Calculated properties

| compound | space group | functional | result |
|---|---|---|---|
| MnFe(CO3)2 | No. 13 | r²SCAN | largest altermagnetic splitting 0.04 eV; mean altermagnetic splitting 0.013 eV; lead of the best altermagnetic order over the best other 3.8 meV per magnetic atom |
| Ni2PdF6 | No. 136 | r²SCAN | largest altermagnetic splitting 0.15 eV; mean altermagnetic splitting 0.034 eV; lead of the best altermagnetic order over the best other 9.0 meV per magnetic atom |
| AlRuO4 | No. 109 | r²SCAN | largest altermagnetic splitting 0.78 eV; mean altermagnetic splitting 0.180 eV; lead of the best altermagnetic order over the best other 13.8 meV per magnetic atom |
| Ni2CrO5 | No. 141 | r2SCAN+U | largest altermagnetic splitting 0.29 eV; mean altermagnetic splitting 0.065 eV; lead of the best altermagnetic order over the best other 23.0 meV per magnetic atom |
| MnRuO4 | No. 14 | r2SCAN+U | largest altermagnetic splitting 0.46 eV; mean altermagnetic splitting 0.087 eV; lead of the best altermagnetic order over the best other 7.6 meV per magnetic atom |
| rubidium tetrafluoroferrate(III) (RbFeF4) | No. 15 | r2SCAN+U | largest altermagnetic splitting 0.03 eV; mean altermagnetic splitting 0.008 eV; lead of the best altermagnetic order over the best other 0.8 meV per magnetic atom |
| calcite-type cobalt(II) carbonate | - | r2SCAN+U | largest altermagnetic splitting 0.33 eV; mean altermagnetic splitting 0.050 eV; lead of the best altermagnetic order over the best other 2.6 meV per magnetic atom |
| KMnHO | No. 29 | r2SCAN+rVV10 | largest altermagnetic splitting 0.11 eV; mean altermagnetic splitting 0.022 eV; lead of the best altermagnetic order over the best other -0.1 meV per magnetic atom |
| cobalt tetrafluoride (CoF4) | No. 43 | r2SCAN+U | largest altermagnetic splitting 0.39 eV; mean altermagnetic splitting 0.057 eV; lead of the best altermagnetic order over the best other 3.1 meV per magnetic atom |
| CdMnCl4 | No. 43 | r2SCAN+U | largest altermagnetic splitting 0.43 eV; mean altermagnetic splitting 0.043 eV; lead of the best altermagnetic order over the best other 2.3 meV per magnetic atom |
| manganese silicon nitride (MnSiN2) | No. 122 | r²SCAN | largest altermagnetic splitting 0.09 eV; lead of the best altermagnetic order over the best other 60.8 meV per magnetic atom |
| nickel selenate (NiSeO4) | No. 63 | r²SCAN | largest altermagnetic splitting 0.11 eV; mean altermagnetic splitting 0.015 eV; lead of the best altermagnetic order over the best other 3.4 meV per magnetic atom |
| copper hydroxide fluoride (Cu(OH)F) | No. 33 | r²SCAN | largest altermagnetic splitting 0.12 eV; mean altermagnetic splitting 0.014 eV; lead of the best altermagnetic order over the best other 1.4 meV per magnetic atom |
| CrIClF | No. 70 | r2SCAN+U | largest altermagnetic splitting 0.14 eV; mean altermagnetic splitting 0.022 eV; lead of the best altermagnetic order over the best other 12.7 meV per magnetic atom |
| NiFe2O2F4 | No. 136 | r2SCAN+U | largest altermagnetic splitting 0.51 eV; mean altermagnetic splitting 0.100 eV; lead of the best altermagnetic order over the best other 16.2 meV per magnetic atom |
| CuNiF4 | I41md | r2SCAN+U | largest altermagnetic splitting 0.22 eV; mean altermagnetic splitting 0.045 eV; lead of the best altermagnetic order over the best other 8.5 meV per magnetic atom |